DFT results

compound, space group, system, theory, perpendicular distance d⊥ above the bulk-terminated terrace [Å], minimum Pd-Cu distance [Å]
Cu, Fm-3m, "solute Pd on the (100) surface, unreconstructed, with the step along [011], on the vicinal (9 -1 1) surface with terraces 11.4 Å wide, one Pd per 7.6 Å of step, with Pd in place of a top-layer Cu atom in the terrace's middle", PBEsol, 0.09, 2.56